compound & case & functional & remark & adsorption energy E$_{ads}$ (negative = exothermic) [eV] \\
\hline
SiMe3(OMe) adsorbed on α-quartz SiO2(0001) with 9.7 geminal silanols per nm² & molecular adsorbate, areal density 0.70 nm⁻² & rev-vdW-DF2//r²SCAN+rVV10 & the same calculation in r2SCAN+rVV10 missed its lab check & -0.60 \\
PH$_{3}$/hydroxylated α-Al$_{2}$O$_{3}$(0001), bridging OH density 15.3 nm⁻² & molecular adsorbate, areal density 0.73 nm⁻² & RPA+rSE@PBEsol//r²SCAN+rVV10 & not checked against measurements & -0.29 \\